Computed values

Calculations on ScGe2InTe5 (P3m1) with PBE yield a density of states N(E) averaged over approximately E_F ± 0.2 eV of 0.415 states/eV per atom. With PBEsol, we obtain for β-Sn (I41/amd) (at 2 GPa) a density of states N(E) averaged over approximately E_F ± 0.2 eV of 0.448 states/eV per atom, a mean Fermi speed of 13.25 10⁵ m/s, an unscreened plasma energy averaged over polarisation directions of 9.369 eV, a Drude plasma frequency for light polarized in the basal plane of 9.627 eV, an ω_p ∥ c of 8.830 eV and a product of resistivity and electron mean free path, averaged over directions of 8.053 10⁻¹⁶ Ω m². With LAK, we obtain for WMo2Al (Ama2) (+2.4% uniaxial strain along [001]) a density of states N(E) averaged over approximately E_F ± 0.2 eV of 0.442 states/eV per atom, an E(ε) − E(0) of 7.823 meV/atom and a σ_uniaxial (tensile > 0) of 6.768 GPa. With LDA, we obtain for CrMnB8 (P2/m) a density of states N(E) averaged over approximately E_F ± 0.2 eV of 0.276 states/eV per atom, a near-E_F spin polarization of 26.02 % and a largest local spin magnetic moment μ_spin of 0.355 μB. With rev-vdW-DF2, we obtain for FeCo (Pm-3m) (on the lattice of FePd) a density of states N(E) averaged over approximately E_F ± 0.2 eV of 0.790 states/eV per atom, a mean Fermi speed of 3.287 10⁵ m/s, a near-E_F spin polarization of -59.95 % and a largest local spin magnetic moment μ_spin of 2.954 μB. In the lab, unstrained Fe0.5Co0.5 (alloy) shows an ordered moment of 2.9 μB (for Fe, neutron diffraction). With LDA, we obtain for Sn2Si2CGe3 (Amm2) a density of states N(E) averaged over approximately E_F ± 0.2 eV of 0.123 states/eV per atom. With vdW-DF2, we obtain for AgBi (P4/mmm) a density of states N(E) averaged over approximately E_F ± 0.2 eV of 0.427 states/eV per atom, a mean Fermi speed of 10.40 10⁵ m/s, an unscreened plasma energy averaged over polarisation directions of 6.805 eV, a Drude plasma frequency for light polarized in the basal plane of 7.181 eV, an ω_p ∥ c of 5.981 eV and a product of resistivity and electron mean free path, averaged over directions of 11.59 10⁻¹⁶ Ω m². Calculations on VSiC2 (P63mc) (-1.5% uniaxial strain along [1-100]) with PBEsol yield a density of states N(E) averaged over approximately E_F ± 0.2 eV of 0.496 states/eV per atom, an E(ε) − E(0) of 2.582 meV/atom and a σ_uniaxial (tensile > 0) of -5.058 GPa.